First-principles data

DFT-r2SCAN run on Ba2AgZn2Al (Ibam) finished: occupation n_5p per Ba atom = 6.0, occupied Ba 5p band center relative to the Fermi level = -14.06 eV, occupation n_4d per Ag atom = 9.9, occupied Ag 4d band center relative to the Fermi level = -4.90 eV, occupation n_3d per Zn atom = 10, occupied Zn 3d band center relative to the Fermi level = -7.23 eV
DFT-r2SCAN run on Pt1 Sn1 Sr1 (No. 12) finished: occupation n_5d per Pt atom = 9.2, occupied Pt 5d band center relative to the Fermi level = -3.36 eV, occupation n_5s per Sn atom = 1.6, occupied Sn 5s band center relative to the Fermi level = -7.52 eV, occupation n_5p per Sn atom = 3.2, occupied Sn 5p band center relative to the Fermi level = -2.77 eV
r2SCAN+rVV10 run on Rb5GaBr6 (C2/m) finished: occupation n_4p per Rb atom = 6.0, normalized first moment of the occupied Rb 4p projected density of states about the VBM = -9.61 eV, occupation n_4s per Ga atom = 1.9, normalized first moment of the occupied Ga 4s projected density of states about the VBM = -2.74 eV, occupation n_4p per Ga atom = 0.9, occupation n_4p per Br atom = 5.7
DFT-r2SCAN run on LiPbClF2 (Cmcm) finished: occupation n_6s per Pb atom = 1.9, normalized first moment of the occupied Pb 6s projected density of states about the VBM = -4.98 eV, occupation n_6p per Pb atom = 0.8, normalized first moment of the occupied Pb 6p projected density of states about the VBM = -2.89 eV, occupation n_3p per Cl atom = 5.5, normalized first moment of the occupied Cl 3p projected density of states about the VBM = -1.10 eV
DFT-r2SCAN run on NiRu3P8 (P2/m) finished: occupation n_3d per Ni atom = 8.7, occupied Ni 3d band center relative to the Fermi level = -3.53 eV, occupation n_4d per Ru atom = 7.3, occupied Ru 4d band center relative to the Fermi level = -3.66 eV, occupation n_3p per P atom = 3.4, occupied P 3p band center relative to the Fermi level = -4.76 eV
r2SCAN+rVV10 run on Cl6 Rb2 Tl1 Y1 (No. 14) finished: occupation n_4p per Rb atom = 6.0, normalized first moment of the occupied Rb 4p projected density of states about the VBM = -8.97 eV, occupation n_6s per Tl atom = 1.9, normalized first moment of the occupied Tl 6s projected density of states about the VBM = -2.76 eV, occupation n_6p per Tl atom = 0.7, occupation n_4d per Y atom = 1.6
DFT-r2SCAN run on Ag1 Ca1 O9 P3 (No. 2) finished: occupation n_4d per Ag atom = 9.9, normalized first moment of the occupied Ag 4d projected density of states about the VBM = -1.02 eV, occupation n_3p per P atom = 1.0, normalized first moment of the occupied P 3p projected density of states about the VBM = -6.51 eV, occupation n_2p per O atom = 4.9, normalized first moment of the occupied O 2p projected density of states about the VBM = -4.07 eV
DFT-r2SCAN run on Nb2NiPd (P4/mmm) finished: occupation n_4d per Nb atom = 4.3, occupied Nb 4d band center relative to the Fermi level = -2.30 eV, occupation n_3d per Ni atom = 8.8, occupied Ni 3d band center relative to the Fermi level = -1.89 eV, occupation n_4d per Pd atom = 9.1, occupied Pd 4d band center relative to the Fermi level = -4.00 eV